First-principles data

| Crystal | Symmetry | Theory | Remark | Result |
|---|---|---|---|---|
| RhH | Fm$\bar{3}$m | optB88-vdW//rev-vdW-DF2 | not checked against measurements | harmonic enthalpy of formation at 298 K (from solid Rh and H2 gas at 1 bar) 0.076 eV/atom |
| Al$_{12}$W | Im$\bar{3}$ | rev-vdW-DF2 | - | harmonic enthalpy of formation at 298 K -0.084 eV/atom |
| Ir$_{3}$Si | I4/mcm | optB88-vdW//rev-vdW-DF2 | - | harmonic enthalpy of formation at 298 K -0.315 eV/atom |
| V5P3 | P63/mcm | optB88-vdW//rev-vdW-DF2 | not checked against measurements | harmonic enthalpy of formation at 298 K (from solid V and black phosphorus) -0.738 eV/atom |